First-principles data

At the r2SCAN on HSE06 geometries level, the lanthanum–tungsten complex (La_{Zr}–W_{Hf}) in HfZrO₄ (space group Pc) (polar orthorhombic phase, Hf and Zr on alternating (001) planes, -3 charge state, spin S = 1, ≈C1 symmetry) shows a summed spin population Σρ(Hf) of 0.08 electrons, a summed spin population Σρ(La) of 0.01 electrons, a summed spin population Σρ(O) of 0.46 electrons, a summed spin population Σρ(W) of 1.46 electrons and a summed spin population Σρ(Zr) of -0.01 electrons.
According to r2SCAN, a freestanding 0.99-nm-thick (110)-oriented thin film of CuAl₂ (space group I4/mcm) ([1-1-1] transport at 300 K, 9-atomic-layer slab with two Al-terminated surfaces, each cleaved 1.35 Å above the underlying Al layer, top side carrying an ordered Cl adlayer of 4.9 × 10¹⁴ atoms/cm²) (remark: not checked against measurements) has a ballistic-limit G/W of 6.97 G₀/nm, a conductance per unit cross-section in the ballistic limit of 0.546 ×10¹⁵ S/m², a ballistic G/A as a fraction of the bulk value of 0.572, an electrical conductivity normalized to the bulk value for the same constant relaxation time of 0.379 and a ballistic conductance relative to the clean film along the same crystal direction of 0.583.
According to HSE06, silicon-site chromium (Cr_{Si}) in 3C-SiC (3C polytype, charge 0, spin 1, about Td symmetry, nucleus: Cr with 4 C at 1.95 Å, part of the defect and with the most spin) (remark: not checked against measurements) has a nuclear quadrupole coupling e²qQ/h of ⁵³Cr of 0.00 MHz.
According to optB88-vdW//rev-vdW-DF2, SiH₂I₂ on PF₃-precovered (2.9 nm⁻²) Ni-terminated δ-Ni₂Si(100), b<a<c (1.05 nm² surface supercell) (remark: the same calculation in rev-vdW-DF2 missed its lab check on clean surfaces; the layer rearranges into a higher form than its reference, and a lower one may exist; a pose with a barely broken bond is lower; an adsorbate has partly split; an adsorbed state may be short-lived; it may split as it lands) has an energy of adsorption (negative = exothermic) of -2.26 eV and a change in adsorption energy relative to the clean surface (positive = weaker binding) of 0.26 eV.
At the r2SCAN level, an In atom (bonded to 5 O; 2.65 Å from the defect) at an O vacancy holding two H (charge +2; as one H on metal and a hydroxyl; the missing O was bonded to 3 In; nearest metals In at 1.9 Å, In at 2.3 Å, In at 2.7 Å, Zn at 3.3 Å and Zn at 3.4 Å) in a-In-Zn-O (cation ratio In:Zn = 1:1) (remark: not checked against measurements; a learned potential made the glass; includes a lasting rearrangement of the glass; without the cell's charged background, about 0.2 eV higher per unit of positive charge; with the core hole its sign may differ) shows an initial-state chemical shift of the In 1s binding energy from its mean in the defect-free film of 0.36 eV and an In 1s binding energy shift without final-state effects, relative to the same atom in the absence of the defect of 0.02 eV.
At the HISS level, the arsenic–vacancy complex (As_{Ga}–Va_{Ga}) in zinc-blende GaAs (μ_tot(q = 0) = 1 μB, μ_tot(q = -1) = 0 μB) (remark: the carrier changes its orbital on the way; such barriers missed their lab check, and real ones can be far lower) shows a Marcus barrier height for electron trapping at the defect with charge 0 of 0.75 eV and a hole capture barrier from Marcus theory (initial charge state -1) of 0.04 eV.
At the RPBE on r2SCAN+rVV10 geometries level, a shorted capacitor of polar (Pca21) Hf0.5Zr0.5O2 (001) between O-ended RuO2(100) electrodes (8 cation planes thick, ordered alloy, rutile RuO2 strained to fit the film, abrupt single-domain model, polarization counted from cubic fluorite, with 1/2 O removed and 1/2 F added for each outermost cation at its top interface, polarized toward the top interface) (remark: not checked against measurements; an electrode reconstructed; an energy is sensitive to spin; the reference film became distorted at an interface; includes any change in the interface's reconstruction) shows an energy change from the stoichiometric interface (relative to O2 and F2 at 0 K, uncorrected) of -1.24 eV per O replaced.
According to r2SCAN+rVV10, one N2 molecule in amorphous-phase MgAl₂O₄ (static geometry at the minimum-energy site of one simulation cell, centre 2.42 Å from the closest atom of the guest-free glass, closest contact N···Al = 1.97 Å) (remark: a learned potential made the glass; the gas is partly an ion, which semilocal DFT favours) has a highest harmonic eigenfrequency of the guest with the glass immobilised of 2460 cm^-1, a 2nd highest harmonic eigenfrequency of the guest with the glass immobilised of 400 cm^-1, a harmonic wavenumber ν̃ of the 3rd highest guest mode in a rigid glass matrix of 380 cm^-1, a 4th highest harmonic frequency of the guest (host atoms fixed) of 340 cm^-1, a 5th highest harmonic frequency of the guest (host atoms fixed) of 290 cm^-1 and a 6th highest harmonic frequency of the guest (host atoms fixed) of 220 cm^-1.
According to r2SCAN+rVV10, a shorted capacitor of polar (Pca21) Hf0.5Zr0.5O2 (001) on Ti-ended TiN(111) and under Ta(110) (8 cation planes thick, ordered alloy, rock-salt TiN and bcc Ta strained to fit the film, abrupt single-domain model, polarization counted from cubic fluorite, polarized away from the top interface, planes counted from the interface that the polarization points away from) (remark: not checked against measurements; the film became distorted at an interface) has a PDOS of cation plane 1 at the Fermi level of 0.18 per eV per cation, a PDOS of cation plane 2 at the Fermi level of 0.014 per eV per cation, a PDOS of cation plane 3 at the Fermi level of 0.0012 per eV per cation, a PDOS of cation plane 4 at the Fermi level of 0.00026 per eV per cation, a PDOS of cation plane 5 at the Fermi level of 0.0010 per eV per cation and a PDOS of cation plane 6 at the Fermi level of 0.014 per eV per cation.
At the r2SCAN molecular dynamics level, the recoil ejection of N from the surface of N/Mo(100) at a coverage of 2.5 atoms/nm² (nitrogen at the very top of the slab, attached through 5 N–Mo bonds, recoiling perpendicularly outward, 0 K, 0.79 nm² cell) (remark: not checked against measurements; r2SCAN probably overstates the slab's magnetism) shows an estimated residual outward kinetic energy of N after escape, for a recoil energy of 7.974 eV of 0.18 eV and an estimated residual outward kinetic energy of N after escape, for a recoil energy of 11.03 eV of 3.30 eV.
At the BEEF-vdW on rev-vdW-DF2 geometries level, an ordered monolayer of the phosphonic acid C10H6F17O3P (R-PO(OH)2 → RPO3H* + ½ H2, R = 1H,1H,2H,2H-perfluorodecyl) on adsorbate-free Ir(111) surface (remark: not checked against measurements; a thicker slab probably binds a little more strongly; a small difference, which magnifies errors) shows a reaction energy ΔEr per molecule inserted into the monolayer (from 2.24 to 2.62 molecules/nm², negative if downhill) of -1.7 eV and a reaction energy ΔEr per molecule inserted into the monolayer (from 2.62 to 3.14 molecules/nm², negative if downhill) of -2.0 eV.
At the ωB97M(2) with measured sublimation enthalpies level, the reaction WBr5(g) + 5/4 CH3OH(g) → W(s) + 5/4 CO(g) + 5 HBr(g) (remark: the same calculation in ωB97M-V missed its lab check) shows a reaction enthalpy at 298 K of 1.89 eV.
At the RPBE level, O at a vacancy of Al near Al on Zr's site in ZrAl (space group Cmcm) (remark: not checked against measurements; may not be converged with the cell's size; may depend on the cell's size) shows a formation energy relative to that of interstitial O next to a vacancy of Zr of -0.63 eV.
At the HSE06 on r2SCAN geometries level, an O atom (of a hydroxyl; neighbours Ga at 1.84 Å (which has 4 O), Ga at 1.95 Å (4 O); H at 1.002 Å; 1.0 Å from the defect) at an O vacancy holding two H (charge +2; as one H on metal and a hydroxyl; the missing O was bonded to 3 Ga; nearest metals Ga at 1.8 Å, Ga at 2.1 Å, Ga at 2.1 Å, Ga at 3.1 Å and Ga at 3.6 Å) in a-In-Ga-O (cation ratio In:Ga = 1:5) (remark: such values missed their lab check; a learned potential made the glass) shows a ¹⁷O QCC (C_Q) of 7.43 MHz and a ηQ of 0.38.
At the LDA + Kubo-Greenwood on PBEsol geometries level, randomly placed Hf atoms on Sc sites in Al3Sc (space group Pm-3m) (12.0 per 100 lattice sites, or 48% of the Sc sites, atoms at rest, averaged over directions) (remark: the extrapolation to zero broadening is over 20% unsure) shows a residual resistivity ρ0 of 8.3 micro-ohm cm and a specific residual resistivity of the defects ρ0/c of 0.69 μΩ cm per % of sites.
At the PW6B95-D3(BJ)//ωB97X-D3(BJ) level, the gas-phase ligand exchange IrCl3 + AlI3 → IrCl2I + AlClI2 (remark: not checked against measurements; strong spin-orbit coupling is left out) shows an enthalpy of reaction at 298 K of -65.8 kJ mol⁻¹.
At the r2SCAN ΔSCF on HSE06 geometries level, a Si atom (bonded to 4 Si at 2.35 to 2.56 Å; 3.5 Å from the defect's centre; 7.6 Å into the Si from the interface) at a Si vacancy (charge 0; 7.7 Å into the Si from the interface) in a stack of SiO₂/Si(001) stack compressed biaxially by 1.5% (remark: atoms' shifts narrowly missed their lab check; one small model of the interface; the frozen core made Si's shifts 12% too large in test molecules) shows a Si 2p CLS vs. the same atom with the defect absent of 0.15 eV.
At the DD-PBE0 on HSE06 geometries level, a substitutional niobium atom (Nb_{C}) in cubic diamond (C) (charge -1, spin 1, about Td symmetry, nucleus: Nb with 12 C at 1.90 to 2.59 Å, part of the defect and with the most spin) (remark: transition-metal guests' couplings missed their lab check; much of the isotropic part may be the PAW potential's error; the PAW potential put a test molecule's isotropic part far off; the orbital term is left out, and may be large) shows a ⁹³Nb isotropic hyperfine coupling constant of -85.6 MHz.
At the LC-ωPBE-D3(BJ)/SMD//B3LYP-D4 level, B–N bond breaking in the BN model cluster B(NH₂)₂–NHB(NH₂)₂ by OH⁻ in water (3 additional explicit water molecules, 1 M etchant, associative mechanism) (remark: this method missed its lab check) shows an activation free energy at 25 °C (largest rise from the reactants or any earlier minimum) of 104.3 kJ mol⁻¹ and a base-10 logarithm of the per-bond Eyring rate in s⁻¹ at 25 °C and an etchant concentration of 1 mol L⁻¹ of -5.5.
According to r2SCAN, an O atom (bonded to 3 In and 1 Zn; 3.20 Å from the defect) at an O vacancy (charge 0; the missing O was bonded to 3 In; nearest metals In at 1.7 Å, In at 2.3 Å, In at 2.5 Å, In at 3.0 Å and In at 3.2 Å) in a-In-Zn-O (cation ratio In:Zn = 2:1) (remark: not checked against measurements; a learned potential made the glass; the structure isn't a minimum in HSE06; with the core hole its sign may differ) has an initial-state chemical shift of the O 1s binding energy from its mean in the defect-free film of 0.03 eV and an O 1s binding energy shift without final-state effects, relative to the same atom in the absence of the defect of 0.02 eV.
At the HSE06-D3(BJ)//r2SCAN+rVV10 level, the reaction Hf(NMe2)3* + F* + Ga(NMe2)3(g) → Hf(NMe2)4* + GaF(NMe2)2(g) at a top Hf atom (originally bonded to 6 F) on amorphous HfF₄ model (surface unit cell of 1.39 nm²) (remark: not checked against measurements; a state may be metastable; one site of one small amorphous model) shows a ligand uptake energy (negative = exothermic) of 1.03 eV.
At the r2SCAN with HSE06 band edges level, indium-site scandium (Sc_{In}) in InAl₃As₄ (space group P-43m) (ordered alloy) shows an only thermodynamically stable charge state of 0.00 e.
According to HSE06 ΔSCF on r2SCAN+rVV10 geometries, a C atom (bonded to 3 H and Si) of intact adsorbed SiMeCl3 on amorphous HfO2 with 6.7 OH per nm² (coverage 0.84 per nm²) (remark: its lab check passed, but had no case like this; one small patch, and a learned potential made the glass; at best metastable, as a reacted form is lower; a bond of the surface opens) has a C 1s BE (vs. E_vac of the adsorbate-free surface, one-point calibration to experiment) of 289.11 eV.
According to PBEsol, polar orthorhombic (Pca21) ZrO2 with Y on 3.12% of the cation sites and H on 1.56% of the anion sites (stress-free, one quasi-random Zr31YO63H cell, lowest unconstrained path found for polarization reversal in 32 formula units) (remark: not checked against measurements; its saddle is one of uniform reversal) has a ferroelectric switching energy barrier of 37.3 meV per formula unit.
According to r2SCAN-D4//ωB97X-D3(BJ), the reactant complex of the gas-phase oxidative addition Ir(acac)(cod) + N2H4 → Ir(acac)(NH2)2(cod) (singlet; acac: acetylacetonate, cod: 1,5-cyclooctadiene) (remark: not checked against measurements) has a H(298 K) − ΣH(free reactants, 298 K) of -19.9 kJ mol⁻¹.
According to LC-ωPBE-D3(BJ)/SMD//B3LYP-D4, the splitting of the silicon model compound SiF₃-SiH₂F at the Si-Si bond by the F⁻ anion in water (3 additional explicit H₂O, etchant at 1 mol L⁻¹, alternative pathway (associative) rather than the lowest found) (remark: this method missed its lab check; rough, as a constrained structure stands in for a saddle) has an activation free energy at 25 °C (largest rise from the reactants or any earlier minimum) of 96.3 kJ mol⁻¹.
At the PBEsol ΔSCF on r2SCAN+rVV10 geometries level, a C atom (bonded to 3 H and Al; one of 3 alike) of intact adsorbed AlMe3 on β-Si₃N₄(0001) (6.0 OH/nm², 6.0 NH/nm²) (at a coverage of 0.67/nm²) (remark: its lab check passed, but had no case like this; the surface is metastable, as it has a lower form) shows a C 1s BE (vs. E_vac of the adsorbate-free surface, one-point calibration to experiment) of 288.55 eV.
At the HISS level, titanium-site iron (Fe_{Ti}) in anatase TiO₂ (μ_tot(q = +2) = 4 μB, μ_tot(q = +1) = 3 μB) (remark: the same atoms are lower as another defect; the spin is unsure; a lower electronic state was found; the host also self-traps holes; such values missed their lab check) shows a vertical absorption energy for exciting a valence band electron to the defect at charge +2 of 2.61 eV.
According to PBEsol ΔSCF on r2SCAN+rVV10 geometries, a C atom (in C5HF6O2, which has no bond to the surface; bonded to O and 2 C; one of 2 alike) of reacted hexafluoroacetylacetone (enol) (split into C5HF6O2 (with no bond to the surface) and H (on O)) on hydroxylated (0001) surface of α-Al₂O₃ with a bridging OH density of 15.3 nm⁻² (at a coverage of 0.73/nm²) (remark: not checked against measurements; other products may be lower; less sure, as electrons probably drifted into a level that the hole pulls down) has a core-level C 1s binding-energy shift (relative to C bonded to O and 2 C in gaseous Hhfac, a mean over 2 such atoms) of -2.79 eV.
At the PBEsol on HSE06 geometries level, silicon-site aluminum (Al_{Si}) in zircon-type ZrSiO₄ (charge +1, spin 1, about C2 symmetry, nucleus: Si with 4 O at 1.62 to 1.63 Å, 3.28 Å from the atom with the most spin, mean of 2 alike) (remark: a lower, rearranged state exists; not a gapped ground state in this method) shows a N↑ − N↓ in the atom's Voronoi cell of -0.001 electrons.
According to optB88-vdW on rev-vdW-DF2 geometries, an ordered monolayer of the phosphonic acid C4H11O3P (R-PO(OH)2 → RPO3H* + H*, R = butyl, H* on a surface anion) on clean β-Ga₂O₃ (010) surface (1.46 × 10¹⁴ molecules/cm², 1 per cell) (remark: this kind of calculation missed its lab check; such changes were mostly too negative; protons moved, so the layer isn't quite the equation's product) has a Φ_coated − Φ_uncoated (step in E_vac at zero band bending) of -0.48 eV.
According to HSE06, a regular Ge-Ge bond with added NH near the interface of GeO2 on Ge(001) (1.1 Å into the Ge from interface 1) (remark: one site in one model; this method missed its lab check) has an isotropic hyperfine coupling constant A_iso of the 73Ge nucleus with the most spin density, charge state -1 of -17.6 MHz.